Computed values

non-crystalline SiO2 bearing 4.1 fluorine atoms per nm², etch step (*O)SiF3 + COF2(g) → *OCOF + SiF4(g) (COF2 breaking the last Si-O back bond; once the site has reacted with 1 HF), Si center with bond distances of 1.56, 1.57 and 1.57 Å to F and 1.61 Å to O before reaction, 1.61 Å bond cleaved, 1.45 nm² simulation cell by rev-vdW-DF2//r2SCAN+rVV10 (remark: r2SCAN+rVV10 missed its lab check on barriers; one patch of a glass that a learned potential made; one site of one small amorphous model; the surface is metastable, as it has a lower form) -> forward barrier from the adsorbed state 1.27 eV, barrier height relative to the separated reactants 1.09 eV, reverse activation barrier with respect to the adsorbed final state 1.73 eV, maximum energy increase from any state to any later state along the reaction path, counting desorption 1.27 eV
H/Si(110) surface, H-covered everywhere but the reaction site, reaction B2H6(g) → BH3* + BH3(g) (dissociative adsorption) at two bonded surface atoms (bare Si and bare Si), 1.25 nm² supercell by HSE06-D3(BJ)//r2SCAN+rVV10 (remark: r2SCAN+rVV10 missed its lab check on barriers; the products lie above the transition state; the saddle covers only part of the step) -> Ea (relative to the adsorbed state) 0.30 eV, transition state energy with respect to the isolated reactants -0.12 eV, energetic span δE, max(Ej − Ei) with state j after state i, desorption included 0.68 eV
dimerized Si0.5Ge0.5(100)-(2×1) with all dimer atoms singly capped by hydrogen, etch step (*GeH)(*Si)2SiH + HF(g) → (*GeH)(*Si)SiHF + *SiH (HF breaking the Si-Si back bond), Si site with initial bond lengths Si–H 1.49 Å, Si–Si 2.35 and 2.36 Å, Si–Ge 2.46 Å, cleavage of the 2.36 Å bond, 1.22 nm² surface cell by RPBE//r2SCAN+rVV10 (remark: r2SCAN+rVV10 missed its lab check on barriers; one random arrangement of the alloy) -> forward barrier from the adsorbed state 1.64 eV, barrier height relative to the separated reactants 1.67 eV, energy barrier for the reverse reaction 1.87 eV